Calculated properties

VSCl (space group C2/m), sheet, 1 layer | rVV10 | net moment 0.18 μB per atom
MgCd4Zn3S8 (space group Pm), neutral Cd vacancy (site 4 of 4), 32-atom cell | SOGGA (remark: doubtful: the moment doesn't fit the electron count, so bands are partly filled on this k-mesh) | net spin moment of the cell 0.983 μB | largest spin moment on one atom 0.188 μB
Ti-Pd compound TiPd₄ (space group No. 87), (110)-oriented surface, 8.7 Å film | PET-MAD-S 1.6 (machine-learned potential) | surface energy 1.89 J/m²
Ta-Rh-Co-Zn compound TaRhCoZn (space group No. 216) | PBEsol | energy of formation -0.36 eV per atom
Rb2SbF5 (space group Cmcm), (001) surface, 6.8 Å film | r²SCAN+D4 | electron affinity 1.33 eV
Ba₂ZnSb₂ (barium zinc antimonide) (space group No. 36) | vdW-DF-cx (remark: doubtful: it includes the strain energy of another functional's geometry) | energy of formation -0.90 eV per atom
Au-Cu compound Au₃Cu (space group No. 221), gold-site bismuth, 1 in 24 | PBEsol | substitution energy 0.87 eV
Pd-In-Ga compound Pd₂InGa (space group No. 194), (112̄0)-oriented surface, 8.3 Å film | HSE06 | calculated band gap 0.00 eV
AuN2Se (space group P-1) | OFR2 (remark: doubtful) | mean electron mass 0.90 electron masses
Zn₃Cd₅Se₂Te₆ (space group No. 160) | r2SCAN | lattice constant a 4.432 Å | lattice constant c 87.84 Å
ScGeNbO6 (space group P42nm), neutral Ge-on-Nb antisite, 36-atom cell | LDA | calculated widest gap near the Fermi level 1.936 eV | calculated gap between filled and empty levels 0.000 eV
Mg6Cd15SbTe20 (space group Cm) | r2SCAN (remark: doubtful: the moment doesn't fit the electron count, so bands are partly filled on this k-mesh) | largest spin moment on one atom 0.123 μB
Ti₃Pt₂NiSi₃ (titanium platinum nickel silicide) (space group No. 44) | LC-ωPBE | calculated widest gap near the Fermi level 5.394 eV | calculated gap between filled and empty levels 5.394 eV
L12 AlPt₃, aluminum-site cadmium, 1 in 8 | optB88-vdW | substitution energy 2.08 eV
ScRuIn (space group I4mm), (110) surface, 9.5 Å film | PBEsol | surface energy 1.60 J/m²
Cs3AgAuI (space group C2/c) | HSE06 | volume 57.4 Å³ per atom